* GdMnCl6 (space group C2, #5): r2SCAN+U+rVV10 electron effective mass parallel to the layers 3.6 m_0, electron density-of-states effective mass 2.5 m_0, effective density of states at the conduction band edge at 300 K 1e+20 cm^-3, gap to the next-higher conduction band in the same spin channel 2.75 eV, separation between the spin-up and spin-down conduction band minima 2.68 eV, hole effective mass m_h* 2.0 m_0
* CaSbS2I (space group C2/m, #12): r2SCAN+rVV10 electron effective mass parallel to the layers 0.33 m_0, electron density-of-states effective mass 1.3 m_0, effective density of states at the conduction band edge at 300 K 3.7e+19 cm^-3, energy distance from the lowest conduction band to the next 0.81 eV, hole effective mass m_h* 1.1 m_0, effective hole mass in the layer plane 1.1 m_0
* AgAuF4 (space group C2/c, #15): r2SCAN+rVV10 electron effective mass parallel to the layers 10 m_0, electron density-of-states effective mass 24 m_0, effective density of states at the conduction band edge at 300 K 2.9e+21 cm^-3, energy distance from the lowest conduction band to the next 0.00 eV, hole effective mass m_h* 3.1 m_0, effective hole mass in the layer plane 2.1 m_0
* GeSi2As3 (space group C2/m, #12): r2SCAN+rVV10 electron effective mass parallel to the layers 0.33 m_0, electron density-of-states effective mass 1.1 m_0, effective density of states at the conduction band edge at 300 K 2.9e+19 cm^-3, energy distance from the lowest conduction band to the next 0.02 eV, hole effective mass m_h* 0.57 m_0, effective hole mass in the layer plane 0.84 m_0
* NiSO4 (space group P21/m, #11): r2SCAN+U+rVV10 electron effective mass parallel to the layers 9.3 m_0, electron density-of-states effective mass 15 m_0, effective density of states at the conduction band edge at 300 K 1.4e+21 cm^-3, gap to the next-higher conduction band in the same spin channel 0.03 eV, hole effective mass m_h* 4.5 m_0, effective hole mass in the layer plane 3.9 m_0
* DyErSe2Br2 (space group Pmm2, #25): r2SCAN+rVV10 electron effective mass parallel to the layers 0.91 m_0, electron density-of-states effective mass 1.3 m_0, effective density of states at the conduction band edge at 300 K 3.9e+19 cm^-3, energy distance from the lowest conduction band to the next 0.06 eV, hole effective mass m_h* 0.77 m_0, effective hole mass in the layer plane 0.51 m_0
* CoTeO4 (space group P2/m, #10): r2SCAN+U+rVV10 electron effective mass parallel to the layers 0.47 m_0, electron density-of-states effective mass 0.51 m_0, effective density of states at the conduction band edge at 300 K 9e+18 cm^-3, gap to the next-higher conduction band in the same spin channel 0.64 eV, hole effective mass m_h* 2.7 m_0, effective hole mass in the layer plane 1.8 m_0
* BaIn(BF4)F2 (space group P1, #1): r2SCAN electron effective mass parallel to the layers 0.87 m_0, electron density-of-states effective mass 0.88 m_0, effective density of states at the conduction band edge at 300 K 2.1e+19 cm^-3, energy distance from the lowest conduction band to the next 2.16 eV, hole effective mass m_h* 5.4 m_0, effective hole mass in the layer plane 3.7 m_0
* Tl2SrSiO4 (space group Pmn21, #31): r2SCAN+rVV10 electron effective mass parallel to the layers 0.40 m_0, electron density-of-states effective mass 0.65 m_0, effective density of states at the conduction band edge at 300 K 1.3e+19 cm^-3, energy distance from the lowest conduction band to the next 1.37 eV, hole effective mass m_h* 0.70 m_0, effective hole mass in the layer plane 0.53 m_0
* C36H24N6O8S4Zn2 (space group P-1, #2): r2SCAN+rVV10 electron effective mass parallel to the layers 18 m_0, electron density-of-states effective mass 5.8 m_0, effective density of states at the conduction band edge at 300 K 3.5e+20 cm^-3, energy distance from the lowest conduction band to the next 0.11 eV, hole effective mass m_h* 11 m_0, effective hole mass in the layer plane 7.9 m_0
* Sm(IO3)3·2H2O (space group P-1, #2): r2SCAN+rVV10 electron effective mass parallel to the layers 2.2 m_0, electron density-of-states effective mass 2.6 m_0, effective density of states at the conduction band edge at 300 K 1e+20 cm^-3, energy distance from the lowest conduction band to the next 0.20 eV, hole effective mass m_h* 6.7 m_0, effective hole mass in the layer plane 6.2 m_0
* KVI4 (space group P-1, #2): r2SCAN+U+rVV10 electron effective mass parallel to the layers 9.3 m_0, electron density-of-states effective mass 11 m_0, effective density of states at the conduction band edge at 300 K 8.8e+20 cm^-3, gap to the next-higher conduction band in the same spin channel 0.83 eV, hole effective mass m_h* 1.2 m_0, effective hole mass in the layer plane 0.90 m_0
* HgSe (space group Pnma, #62): r2SCAN+rVV10 electron effective mass parallel to the layers 0.11 m_0, electron density-of-states effective mass 0.23 m_0, effective density of states at the conduction band edge at 300 K 2.8e+18 cm^-3, energy distance from the lowest conduction band to the next 1.37 eV, hole effective mass m_h* 0.24 m_0, effective hole mass in the layer plane 0.16 m_0 [measured: HgSe (zinc blende, F-43m): hole mass = 0.78 m_e]
* NaV5Br12 (space group P1, #1): r2SCAN+U+rVV10 electron effective mass parallel to the layers 12 m_0, electron density-of-states effective mass 6.0 m_0, effective density of states at the conduction band edge at 300 K 3.7e+20 cm^-3, gap to the next-higher conduction band in the same spin channel 1.53 eV, separation between the spin-up and spin-down conduction band minima 1.52 eV, hole effective mass m_h* 16 m_0
* Ag2AmBr8 (space group C2/m, #12): r2SCAN+rVV10 electron effective mass parallel to the layers 9.8 m_0, electron density-of-states effective mass 7.2 m_0, effective density of states at the conduction band edge at 300 K 4.9e+20 cm^-3, gap to the next-higher conduction band in the same spin channel 0.09 eV, hole effective mass m_h* 2.0 m_0, effective hole mass in the layer plane 1.4 m_0
* PtTiF6 (space group C2/m, #12): r2SCAN+rVV10 electron effective mass parallel to the layers 1.6 m_0, electron density-of-states effective mass 6.2 m_0, effective density of states at the conduction band edge at 300 K 3.8e+20 cm^-3, energy distance from the lowest conduction band to the next 0.35 eV, hole effective mass m_h* 8.7 m_0, effective hole mass in the layer plane 17 m_0
* Ni2CoBr6 (space group C2/m, #12): r2SCAN+U+rVV10 electron effective mass parallel to the layers 6.3 m_0, electron density-of-states effective mass 12 m_0, effective density of states at the conduction band edge at 300 K 1.1e+21 cm^-3, gap to the next-higher conduction band in the same spin channel 0.00 eV, hole effective mass m_h* 2.5 m_0, effective hole mass in the layer plane 1.7 m_0
* RbCrH2F6 (space group C2/c, #15): r2SCAN+U+rVV10 electron effective mass parallel to the layers 20 m_0, electron density-of-states effective mass 14 m_0, effective density of states at the conduction band edge at 300 K 1.3e+21 cm^-3, gap to the next-higher conduction band in the same spin channel 0.00 eV, separation between the spin-up and spin-down conduction band minima 1.05 eV, hole effective mass m_h* 17 m_0
* C26H36N4O8Zn (space group P-1, #2): r2SCAN+rVV10 electron effective mass parallel to the layers 18 m_0, electron density-of-states effective mass 10 m_0, effective density of states at the conduction band edge at 300 K 8.5e+20 cm^-3, energy distance from the lowest conduction band to the next 0.28 eV, hole effective mass m_h* 3.3 m_0, effective hole mass in the layer plane 2.5 m_0
* C7H14ClN10O6Pr (space group P-1, #2): r2SCAN+rVV10 electron effective mass parallel to the layers 20 m_0, electron density-of-states effective mass 11 m_0, effective density of states at the conduction band edge at 300 K 9e+20 cm^-3, energy distance from the lowest conduction band to the next 0.01 eV, hole effective mass m_h* 22 m_0, effective hole mass in the layer plane 24 m_0
* Li3PoO3(OH) (space group P21/m): r2SCAN+rVV10 electron effective mass parallel to the layers 1.5 m_0, electron density-of-states effective mass 2.7 m_0, effective density of states at the conduction band edge at 300 K 1.1e+20 cm^-3, energy distance from the lowest conduction band to the next 0.08 eV, hole effective mass m_h* 2.4 m_0, effective hole mass in the layer plane 4.0 m_0
* BiTaF8 (space group P21/m, #11): r2SCAN+rVV10 electron effective mass parallel to the layers 10 m_0, electron density-of-states effective mass 10 m_0, effective density of states at the conduction band edge at 300 K 8e+20 cm^-3, energy distance from the lowest conduction band to the next 0.00 eV, hole effective mass m_h* 6.7 m_0, effective hole mass in the layer plane 6.0 m_0
* AgCo2F12 (space group P-1, #2): r2SCAN+U+rVV10 electron effective mass parallel to the layers 2.8 m_0, electron density-of-states effective mass 2.9 m_0, effective density of states at the conduction band edge at 300 K 1.3e+20 cm^-3, gap to the next-higher conduction band in the same spin channel 0.56 eV, separation between the spin-up and spin-down conduction band minima 0.17 eV, hole effective mass m_h* 8.3 m_0
* KNaSnS2 (space group C2/m, #12): r2SCAN+rVV10 electron effective mass parallel to the layers 0.47 m_0, electron density-of-states effective mass 0.88 m_0, effective density of states at the conduction band edge at 300 K 2.1e+19 cm^-3, energy distance from the lowest conduction band to the next 0.33 eV, hole effective mass m_h* 3.4 m_0, effective hole mass in the layer plane 2.5 m_0
* NaOsOCl4 (space group C2/m): r2SCAN+rVV10 electron effective mass parallel to the layers 12 m_0, electron density-of-states effective mass 6.9 m_0, effective density of states at the conduction band edge at 300 K 4.6e+20 cm^-3, gap to the next-higher conduction band in the same spin channel 0.60 eV, hole effective mass m_h* 0.77 m_0, effective hole mass in the layer plane 0.52 m_0
* IrSbS4 (space group C2/m, #12): r2SCAN+rVV10 electron effective mass parallel to the layers 0.48 m_0, electron density-of-states effective mass 0.70 m_0, effective density of states at the conduction band edge at 300 K 1.5e+19 cm^-3, energy distance from the lowest conduction band to the next 0.75 eV, hole effective mass m_h* 0.89 m_0, effective hole mass in the layer plane 0.77 m_0
* BiSbS3 (space group C2/m, #12): r2SCAN+rVV10 electron effective mass parallel to the layers 0.76 m_0, electron density-of-states effective mass 1.9 m_0, effective density of states at the conduction band edge at 300 K 6.7e+19 cm^-3, energy distance from the lowest conduction band to the next 0.53 eV, hole effective mass m_h* 0.60 m_0, effective hole mass in the layer plane 1.1 m_0
* CaHPO3·H2O (space group P21/c): r2SCAN+rVV10 electron effective mass parallel to the layers 1.5 m_0, electron density-of-states effective mass 2.3 m_0, effective density of states at the conduction band edge at 300 K 8.7e+19 cm^-3, energy distance from the lowest conduction band to the next 0.18 eV, hole effective mass m_h* 9.8 m_0, effective hole mass in the layer plane 7.5 m_0
* Tl2TeO3 (space group P21/c): r2SCAN+rVV10 electron effective mass parallel to the layers 1.2 m_0, electron density-of-states effective mass 2.3 m_0, effective density of states at the conduction band edge at 300 K 8.7e+19 cm^-3, energy distance from the lowest conduction band to the next 0.00 eV, hole effective mass m_h* 2.6 m_0, effective hole mass in the layer plane 3.3 m_0
* PtS2 (space group Pbca, #61): r2SCAN+rVV10 electron effective mass parallel to the layers 0.53 m_0, electron density-of-states effective mass 1.8 m_0, effective density of states at the conduction band edge at 300 K 5.9e+19 cm^-3, energy distance from the lowest conduction band to the next 0.00 eV, hole effective mass m_h* 0.74 m_0, effective hole mass in the layer plane 1.5 m_0
* CuTcCl6 (space group C2/m, #12): r2SCAN+rVV10 electron effective mass parallel to the layers 2.2 m_0, electron density-of-states effective mass 6.4 m_0, effective density of states at the conduction band edge at 300 K 4.1e+20 cm^-3, gap to the next-higher conduction band in the same spin channel 0.94 eV, hole effective mass m_h* 1.5 m_0, effective hole mass in the layer plane 1.0 m_0
* BiTiO3Cl (space group C2/m, #12): r2SCAN+rVV10 electron effective mass parallel to the layers 2.0 m_0, electron density-of-states effective mass 4.4 m_0, effective density of states at the conduction band edge at 300 K 2.3e+20 cm^-3, energy distance from the lowest conduction band to the next 0.15 eV, hole effective mass m_h* 3.6 m_0, effective hole mass in the layer plane 3.2 m_0